Formula, Symmetry, Method, Calculated minimum direct band gap [eV]
orthorhombic AuCsTe2Zn, "Cmme, no. 67", MS2, 1.857